Computed values

compound	space group	functional	a-axis length [Å]	lattice parameter b [Å]	c-axis lattice parameter [Å]	D_calc [g/cc]	average nearest-neighbor distance ⟨dNN⟩ [Å]	minimum first-shell distance around La [Å]
LaZrNO₂	Pmma	r2SCAN	5.995	3.989	6.041	6.349	2.157	2.412